Simulation summary

Calculations on Hg on Hf's site in monoclinic HfO2 in P21/c (charge -3, spin 1/2, about C1 symmetry, nucleus: O with 3 Hf at 2.07 to 2.16 Å, 2.64 Å from the atom with the most spin) with PBEsol on HSE06 geometries (remark: this charge is never the stable one) yield a ¹⁷O Fermi contact term of -39.2 MHz, an anisotropic part b of the ¹⁷O hyperfine interaction (A∥ = a_iso + 2b) of -4.24 MHz, a ¹⁷O CQ of 0.35 MHz and a net spin within the atom's Voronoi cell of 0.046 electrons.
With r²SCAN on HSE06 geometries, we obtain for Hf-site W in ordered Hf0.5Zr0.5O2 in Pc (polar orthorhombic phase, Hf and Zr in alternate (001) planes, charge 0, spin 1, about C1 symmetry, nucleus: O with 1 W at 2.09 Å, 2 Zr at 2.16 to 2.27 Å and 1 Hf at 2.23 Å, 2.09 Å from the atom with the most spin) (remark: in a test radical the isotropic part was over 25% off the all-electron value) a ¹⁷O Fermi contact term of -2.52 MHz and an anisotropic part b of the ¹⁷O hyperfine interaction (A∥ = a_iso + 2b) of 1.72 MHz.
Calculations on Y on La's site next to a vacancy of O in hexagonal La2O3 in P-3m1 (charge +1, spin 1/2, on the O site with 6 La at a mean 2.73 Å, about Cs symmetry, nucleus: O with 1 Y at 2.26 Å and 3 La at 2.37 to 2.50 Å, 3.65 Å from the atom with the most spin, mean of 2 alike) with PBEsol on HSE06 geometries yield a ¹⁷O Fermi contact term of -4.84 MHz, an anisotropic part b of the ¹⁷O hyperfine interaction (A∥ = a_iso + 2b) of -1.14 MHz, a ¹⁷O CQ of -0.80 MHz and a net spin within the atom's Voronoi cell of 0.041 electrons.
Calculations on Ge on Y's site next to a vacancy of O in cubic Y2O3 in Ia-3 (charge 0, spin 1/2, on the Y site with 6 O at a mean 2.28 Å, about C1 symmetry, nucleus: O with 1 Ge at 1.92 Å and 3 Y at 2.32 to 2.43 Å, 1.92 Å from the atom with the most spin) with DFT-HSE06 (remark: this charge is never the stable one) yield a ¹⁷O Fermi contact term of -10.7 MHz, an anisotropic part b of the ¹⁷O hyperfine interaction (A∥ = a_iso + 2b) of -7.64 MHz, a ¹⁷O CQ of -3.10 MHz, a η of 0.30, a net spin within the atom's Voronoi cell of 0.043 electrons and a Ns↑ − Ns↓ in the atom's PAW sphere of 0.001 electrons.
With DD-PBE0 on HSE06 geometries, we obtain for a N–Si defect pair (N_O–Si_Hf) in hafnium(IV) silicate (HfSiO4) in I4_1/amd (charge -2, spin 1/2, about C1 symmetry, nucleus: O with 2 Si at 1.64 to 1.77 Å and 1 Hf at 2.31 Å, 1.77 Å from the atom with the most spin) a ¹⁷O Fermi contact term of -84.7 MHz, an anisotropic part b of the ¹⁷O hyperfine interaction (A∥ = a_iso + 2b) of -7.42 MHz, a ¹⁷O CQ of -4.56 MHz and a net spin within the atom's Voronoi cell of 0.051 electrons.
Calculations on Zn-site Ir in wurtzite zinc monoxide (charge +2, spin 1/2, about Cs symmetry, nucleus: O with 4 Zn at 1.94 to 1.98 Å, 5.05 Å from the atom with the most spin, mean of 2 alike) with r²SCAN on HSE06 geometries (remark: sensitive to the k-mesh; rough, as it's sensitive to the k-mesh; in a test radical the isotropic part was over 25% off the all-electron value) yield a ¹⁷O Fermi contact term of -4.86 MHz and an anisotropic part b of the ¹⁷O hyperfine interaction (A∥ = a_iso + 2b) of -1.15 MHz.
With PBEsol on HSE06 geometries, we obtain for a Ca–Si defect pair (Ca_Al–Si_Al) in sapphire (aluminum(III) oxide) (charge -1, spin 1/2, about C1 symmetry, nucleus: O with 3 Al at 1.79 to 1.91 Å, 2.3 Å from the atom with the most spin) (remark: this charge is never the stable one) a ¹⁷O Fermi contact term of -83.6 MHz, an anisotropic part b of the ¹⁷O hyperfine interaction (A∥ = a_iso + 2b) of -9.73 MHz, a ¹⁷O CQ of 2.00 MHz and a net spin within the atom's Voronoi cell of 0.075 electrons.
With DD-PBE0 on HSE06 geometries, we obtain for a Cl–La defect pair (Cl_O–La_Zr) in monoclinic zirconium(IV) oxide (charge +1, spin 1/2, on the O site with 3 Zr at a mean 2.09 Å, about C1 symmetry, nucleus: O with 3 Zr at 2.22 to 2.32 Å and 1 Cl at 2.35 Å, with the most spin) (remark: this charge is never the stable one) a ¹⁷O Fermi contact term of -46.4 MHz, an anisotropic part b of the ¹⁷O hyperfine interaction (A∥ = a_iso + 2b) of -115 MHz, a ¹⁷O CQ of -12.4 MHz and a net spin within the atom's Voronoi cell of 0.742 electrons.